Computed values

Crystal, System, Method, Remark, E − E(O on surface) [eV]
subsurface interstitial O under the Si-terminated C49-TiSi2(021) surface, "axes a < c < b, the most weakly bound atom of an adsorbed layer of 9.8 O atoms/nm² (8 per cell), with the others left on the surface, most stable site up to 2.37 Å deep", RPBE on rescaled rev-vdW-DF2 geometries, "the same calculation in rev-vdW-DF2 missed its lab check on pure metals; the real surface would probably be partly covered by its own adatoms; the layer reconstructs the surface, and other reconstructions may be lower; a whole plane shifted sideways, so it may depend on the slab's size; metastable, as a structure with another adatom moved lies over 1 eV lower", 0.79